We ran PBEsol+DMFT on CoPt6Fe5 in Cmmm (at 5 GPa) and found that its highest long-lived on-site d-electron moment in the paramagnetic (PM) phase is 2.553 μ_B and its max. d-shell μ_inst is 2.797 μ_B. When CoRhZr4 in I422, No. 97 is calculated with PBEsol+DMFT, the highest long-lived on-site d-electron moment in the paramagnetic (PM) phase is 0.201 μ_B, the max. d-shell μ_inst is 1.458 μ_B and the mass enhancement m*/m is 1.084. When ScNiBi2 in P4/nmm (at 2 GPa) is calculated with PBEsol+DMFT, the highest long-lived on-site d-electron moment in the paramagnetic (PM) phase is 0.060 μ_B, the max. d-shell μ_inst is 0.936 μ_B and the mass enhancement m*/m is 1.122. When Ni4PdCo in C2/m, No. 12 (-3% strain applied along the [100] axis) is calculated with PBEsol+DMFT, the highest long-lived on-site d-electron moment in the paramagnetic (PM) phase is 1.499 μ_B, the max. d-shell μ_inst is 1.834 μ_B and the mass enhancement m*/m is 3.003. When VTi2SSe5 in P3m1, No. 156 (+3% shear deformation between [11-20] and [1-100]) is calculated with PBEsol+DMFT, the highest long-lived on-site d-electron moment in the paramagnetic (PM) phase is 0.935 μ_B, the max. d-shell μ_inst is 2.007 μ_B and the mass enhancement m*/m is 1.784. We ran PBEsol+DMFT on Co7Mo in P-6m2, No. 187 and found that its highest long-lived on-site d-electron moment in the paramagnetic (PM) phase is 0.657 μ_B, its max. d-shell μ_inst is 1.763 μ_B and its mass enhancement m*/m is 1.754. We ran PBEsol+DMFT on NbYN2 in P3m1, No. 156 (P3m1-ordered, unlike-pair fraction 25%) and found that its highest long-lived on-site d-electron moment in the paramagnetic (PM) phase is 0.074 μ_B, its max. d-shell μ_inst is 1.595 μ_B and its mass enhancement m*/m is 1.095. When NbMo2WO8 in P2/m, No. 10 is calculated with PBEsol+DMFT, the highest long-lived on-site d-electron moment in the paramagnetic (PM) phase is 0.462 μ_B, the max. d-shell μ_inst is 1.722 μ_B and the mass enhancement m*/m is 1.355.